Calculated properties

compound  system  method  remark  result
oxygen vacancy in amorphous indium–gallium–zinc oxide (In:Ga:Zn atomic ratio 3:2:1)  E_F at CBM, ½O2 as reference state, 174-atom structure no. 5  HSE  a learned potential made the glass; not checked against measurements  lowest formation energy plus long-range migration barrier (charge +2) 3.49 eV
hydrogen interstitial defect in amorphous In-Ga-Zn oxide of metal composition In:Ga:Zn = 1:3:6  E_F at CBM, ½H2 as reference state, 154-atom structure no. 2  DD-PBE0  a learned potential made the glass; the activation energy is too high, to judge by measurements  lowest formation energy plus long-range migration barrier (charge +1) 0.87 eV
H_i in amorphous InGaZnO4 generated with a cooling rate of 270 K/ps  E_F at CBM, ½H2 as reference state, 168-atom structure no. 3  HSE06 (relaxed in HSE06)  a learned potential made the glass; the activation energy is too high, to judge by measurements  lowest formation energy plus long-range migration barrier (charge +1) 0.20 eV
H_i in a-In2O3  E_F at CBM, ½H2 as reference state, 180-atom structure no. 7  r²SCAN  a learned potential made the glass; the activation energy is too high, to judge by measurements  lowest formation energy plus long-range migration barrier (charge +1) -0.39 eV
interstitial H in amorphous In-Ga-Zn oxide (In:Ga:Zn = 2:2:1)  168-atom sample no. 5, Fermi level at the conduction band minimum, against ½H2  HSE  a learned potential made the glass; the activation energy is too high, to judge by measurements  lowest formation energy plus long-range migration barrier (charge +1) 0.13 eV
an O vacancy in amorphous In-Ga-Zn oxide (In:Ga:Zn = 3:1:1)  mean over samples, Fermi level at the conduction band minimum, against ½O2  HISS  a learned potential made the glass; not checked against measurements  lowest formation energy plus long-range migration barrier (charge +2) 4.08 eV
interstitial H in amorphous In-Zn oxide (In:Zn = 2:1)  168-atom sample no. 4, Fermi level at the conduction band minimum, against ½H2  HSE  a learned potential made the glass; the activation energy is too high, to judge by measurements  lowest formation energy plus long-range migration barrier (charge +1) -0.26 eV
interstitial H in amorphous Ga2O3  180-atom sample no. 5, Fermi level at the conduction band minimum, against ½H2  r²SCAN  a learned potential made the glass; the activation energy is too high, to judge by measurements  lowest formation energy plus long-range migration barrier (charge +1) 0.97 eV
an O vacancy in amorphous In-Ga-Zn oxide (In:Ga:Zn = 1:1:2)  162-atom sample no. 6, Fermi level at the conduction band minimum, against ½O2  r²SCAN  a learned potential made the glass; not checked against measurements  lowest formation energy plus long-range migration barrier (charge +2) 3.57 eV
interstitial H in amorphous In-Ga-Zn oxide (In:Ga:Zn = 4:1:1)  174-atom sample no. 4, Fermi level at the conduction band minimum, against ½H2  DD-PBE0  a learned potential made the glass; the activation energy is too high, to judge by measurements  lowest formation energy plus long-range migration barrier (charge +1) 0.23 eV
hydrogen interstitial defect in amorphous In-Ga-Zn oxide of metal composition In:Ga:Zn = 4:2:3  E_F at CBM, ½H2 as reference state, 168-atom structure no. 1  HISS  a learned potential made the glass; the activation energy is too high, to judge by measurements; the highest saddle's energy is only estimated  lowest formation energy plus long-range migration barrier (charge +1) 0.74 eV
interstitial H in amorphous In-Ga-Zn oxide (In:Ga:Zn = 1:4:1)  174-atom sample no. 2, Fermi level at the conduction band minimum, against ½H2  HISS  a learned potential made the glass; the activation energy is too high, to judge by measurements  lowest formation energy plus long-range migration barrier (charge +1) 1.34 eV
interstitial H in amorphous In-Ga-Zn oxide (In:Ga:Zn = 1:3:2)  mean over samples, Fermi level at the conduction band minimum, against ½H2  HSE06 (relaxed in HSE06)  a learned potential made the glass; the activation energy is too high, to judge by measurements  lowest formation energy plus long-range migration barrier (charge +1) 0.69 eV
V_O in amorphous In-Zn-O (In:Zn = 1:5 at. ratio)  E_F at CBM, ½O2 as reference state, 150-atom structure no. 5  DD-PBE0  a learned potential made the glass; not checked against measurements; the highest saddle's energy is only estimated  lowest formation energy plus long-range migration barrier (charge +2) 4.22 eV
V_O in amorphous In-Zn-O (In:Zn = 1:1 at. ratio)  E_F at CBM, ½O2 as reference state, 162-atom structure no. 5  HSE06 (relaxed in HSE06)  a learned potential made the glass; not checked against measurements; the highest saddle's energy is only estimated; corrected for the glass's own relaxation  lowest formation energy plus long-range migration barrier (charge +2) 2.84 eV
oxygen vacancy in amorphous indium–gallium–zinc oxide (In:Ga:Zn atomic ratio 2:1:3)  E_F at CBM, ½O2 as reference state, 162-atom structure no. 7  HSE06 (relaxed in HSE06)  a learned potential made the glass; not checked against measurements  lowest formation energy plus long-range migration barrier (charge +2) 3.70 eV
H_i defect in amorphous In-Zn oxide, cation ratio In:Zn = 1:2  averaged over samples, Fermi level at E_C, chemical potential from ½H2  HSE  a learned potential made the glass; the activation energy is too high, to judge by measurements  lowest formation energy plus long-range migration barrier (charge +1) 0.04 eV
hydrogen interstitial defect in amorphous In-Ga-Zn oxide of metal composition In:Ga:Zn = 1:1:4  E_F at CBM, ½H2 as reference state, 156-atom structure no. 5  HSE06 (relaxed in HSE06)  a learned potential made the glass; the activation energy is too high, to judge by measurements  lowest formation energy plus long-range migration barrier (charge +1) 0.51 eV
interstitial H in amorphous In-Ga-Zn oxide (In:Ga:Zn = 2:3:1)  174-atom sample no. 6, Fermi level at the conduction band minimum, against ½H2  HSE  a learned potential made the glass; the activation energy is too high, to judge by measurements  lowest formation energy plus long-range migration barrier (charge +1) 0.46 eV
interstitial H in amorphous Ga-Zn oxide (Ga:Zn = 2:1)  168-atom sample no. 1, Fermi level at the conduction band minimum, against ½H2  HSE  a learned potential made the glass; the activation energy is too high, to judge by measurements  lowest formation energy plus long-range migration barrier (charge +1) 1.15 eV
V_O in amorphous Ga-Zn-O (Ga:Zn = 1:5 at. ratio)  E_F at CBM, ½O2 as reference state, 150-atom structure no. 5  r²SCAN  a learned potential made the glass; not checked against measurements  lowest formation energy plus long-range migration barrier (charge +2) 4.24 eV
an O vacancy in amorphous In-Ga-Zn oxide (In:Ga:Zn = 2:1:1)  mean over samples, Fermi level at the conduction band minimum, against ½O2  HSE06 (relaxed in HSE06)  a learned potential made the glass; not checked against measurements  lowest formation energy plus long-range migration barrier (charge +2) 3.18 eV
V_O in amorphous In-Ga-O (In:Ga = 1:1 at. ratio)  E_F at CBM, ½O2 as reference state, 180-atom structure no. 1  HSE06 (relaxed in HSE06)  a learned potential made the glass; not checked against measurements; the highest saddle's energy is only estimated  lowest formation energy plus long-range migration barrier (charge +2) 3.07 eV
H_i defect in amorphous In-Ga oxide, cation ratio In:Ga = 3:1  averaged over samples, Fermi level at E_C, chemical potential from ½H2  HISS  a learned potential made the glass; the activation energy is too high, to judge by measurements  lowest formation energy plus long-range migration barrier (charge +1) 0.31 eV